Cr4GeS8 (F-43m), at 600 K
functional: DFT (r2SCAN)
frequency at which the normalised accumulated lattice thermal conductivity for 100 nm crystallites reaches 50%: 73 cm⁻¹
frequency at which the normalised accumulated lattice thermal conductivity for 100 nm crystallites reaches 90%: 148 cm⁻¹

AlMnGd3S7 (#173), at a temperature of 300 K
functional: DFT (r2SCAN)
frequency at which the normalised accumulated lattice thermal conductivity for 100 nm crystallites reaches 50%: 40 cm⁻¹
frequency at which the normalised accumulated lattice thermal conductivity for 100 nm crystallites reaches 90%: 110 cm⁻¹

AlZn2CuTe4 (#121), at a temperature of 600 K
functional: r2SCAN+rVV10
frequency at which the normalised accumulated lattice thermal conductivity for 100 nm crystallites reaches 50%: 43 cm⁻¹
frequency at which the normalised accumulated lattice thermal conductivity for 100 nm crystallites reaches 90%: 94 cm⁻¹

TlCsO2 (#166), at a temperature of 300 K
functional: DFT (r2SCAN)
frequency at which the normalised accumulated lattice thermal conductivity for 100 nm crystallites reaches 50%: 72 cm⁻¹
frequency at which the normalised accumulated lattice thermal conductivity for 100 nm crystallites reaches 90%: 200 cm⁻¹

SnCaB2S6 (#148), at a temperature of 600 K
functional: DFT (r2SCAN)
frequency at which the normalised accumulated lattice thermal conductivity for 100 nm crystallites reaches 50%: 51 cm⁻¹
frequency at which the normalised accumulated lattice thermal conductivity for 100 nm crystallites reaches 90%: 176 cm⁻¹

tavorite lithium iron phosphate hydroxide, at a temperature of 600 K
functional: r2SCAN+U
frequency at which the normalised accumulated lattice thermal conductivity for 100 nm crystallites reaches 50%: 89 cm⁻¹
frequency at which the normalised accumulated lattice thermal conductivity for 100 nm crystallites reaches 90%: 203 cm⁻¹

Ba2BiFeS5 (Pnma), at 300 K
functional: r2SCAN+rVV10
frequency at which the normalised accumulated lattice thermal conductivity for 100 nm crystallites reaches 50%: 33 cm⁻¹
frequency at which the normalised accumulated lattice thermal conductivity for 100 nm crystallites reaches 90%: 89 cm⁻¹

CrZn3N4 (#31), at a temperature of 600 K
functional: DFT (r2SCAN)
frequency at which the normalised accumulated lattice thermal conductivity for 100 nm crystallites reaches 50%: 79 cm⁻¹
frequency at which the normalised accumulated lattice thermal conductivity for 100 nm crystallites reaches 90%: 173 cm⁻¹

Ni2Te3O8 (#15), at a temperature of 600 K
functional: r2SCAN+U
frequency at which the normalised accumulated lattice thermal conductivity for 100 nm crystallites reaches 50%: 52 cm⁻¹
frequency at which the normalised accumulated lattice thermal conductivity for 100 nm crystallites reaches 90%: 215 cm⁻¹

Cr4ZnCuSe8 (#216), at a temperature of 300 K
functional: DFT (r2SCAN)
frequency at which the normalised accumulated lattice thermal conductivity for 100 nm crystallites reaches 50%: 62 cm⁻¹
frequency at which the normalised accumulated lattice thermal conductivity for 100 nm crystallites reaches 90%: 132 cm⁻¹

WYN3 (#63), at a temperature of 300 K
functional: DFT (r2SCAN)
frequency at which the normalised accumulated lattice thermal conductivity for 100 nm crystallites reaches 50%: 103 cm⁻¹
frequency at which the normalised accumulated lattice thermal conductivity for 100 nm crystallites reaches 90%: 298 cm⁻¹

InAg2YO4 (#164), at a temperature of 300 K
functional: DFT (r2SCAN)
frequency at which the normalised accumulated lattice thermal conductivity for 100 nm crystallites reaches 50%: 99 cm⁻¹
frequency at which the normalised accumulated lattice thermal conductivity for 100 nm crystallites reaches 90%: 228 cm⁻¹